Computed values

Calculations on Ce1 Cu2 Ge2 La1 (space group P-6m2, #187) (at the lattice parameters of LaCeCu2Si2) with HSE06 yield a calculated band gap of 0.00 eV. Calculations on C1 Cu1 N1 O1 (space group Pm, #6) with evGW0@r²SCAN yield a calculated band gap of 2.05 eV. With HSE06, we obtain for Cu1 Ir1 S4 (space group P2/m, #10) a calculated band gap of 0.53 eV. Calculations on β-O (space group R-3m, #166) (+1% biaxial strain parallel to (0001)) with r2SCAN yield a calculated band gap of 2.51 eV. Calculations on Ba1 In9 Ir2 (space group P6/mmm, #191) with PBEsol yield a calculated band gap of 0.00 eV. With r2SCAN, we obtain for Nb1 P1 V2 (space group Cmcm, #63) (-3% biaxial strain parallel to (001)) a calculated band gap of 0.00 eV. Calculations on Ir2PtAl3 (space group Cmmm) with PBEsol yield a calculated band gap of 0.00 eV. With PBEsol, we obtain for C1 N2 O3 Ti12 (space group Cmm2, #35) (7.5 GPa) a calculated band gap of 0.00 eV. When unstrained Ga1 Pt1 (B20, P213) is measured, the band gap is 0 eV (a metal, no gap). With HSE06, we obtain for Ga1 Pt1 (space group Pm-3m, #221) (at the lattice parameters of PtAl) a calculated band gap of 0.00 eV. With PBEsol+SOC, we obtain for O4 Ta1 Ti1 (space group P2/c, #13) a calculated band gap of 0.00 eV. With r²SCAN-L, we obtain for HfSn2SiO8 (space group Immm) a calculated band gap of 2.55 eV. Calculations on Al4 Ni3 Rh1 (space group P4/mmm, #123) with LDA yield a calculated band gap of 0.00 eV. Calculations on Ir2 Pd1 Zn5 (space group I4/mmm, #139) with PBEsol yield a calculated band gap of 0.00 eV. With SOGGA11-X, we obtain for Ag3 P1 Se4 (space group Pmn21, #31) a calculated band gap of 3.20 eV. Calculations on Au8 Cd1 Zn2 (space group C2/m, #12) with r²SCAN+SOC yield a calculated band gap of 0.00 eV. Calculations on RbPbRhF6 (space group F-43m) (on the lattice of RbBaRhF6) with WC yield a calculated band gap of 1.65 eV. Calculations on TiIr7 (space group Fm-3m) with HSE06 yield a calculated band gap of 0.00 eV. With HSE06, we obtain for As2 Pb1 Sn4 (space group P1, #1) a calculated band gap of 0.00 eV. With EV93, we obtain for Bi4 Si1 Te7 (space group P-3m1, #164) (-1.5% biaxial strain parallel to (0001)) a calculated band gap of 0.83 eV. Calculations on Bi3 In1 Pd2 (space group Amm2, #38) with r2SCAN yield a calculated band gap of 0.00 eV. With r2SCAN, we obtain for CaLaAg (space group I4mm) a calculated band gap of 0.00 eV. Calculations on F6 N1 O2 P1 (space group C2/m, #12) with HSE06+D3(BJ) yield a calculated band gap of 5.65 eV. Calculations on Hf1 Pt1 S6 Sn1 (space group P312, #149) with HSE06 yield a calculated band gap of 2.17 eV. With HSE06, we obtain for Li2Si3O7 (space group Pbcm) (+1.6% uniaxial strain along [100], other dimensions held) a calculated band gap of 7.12 eV.